{"formula": "Cd5ZnNi4Pd2", "sg": "I4/mmm", "case": "P = 6 GPa", "xc": "HSE12s", "near-Fermi-level density of states (DOS, window half-width ≈ 0.4 eV) [states/eV per atom]": 0.270}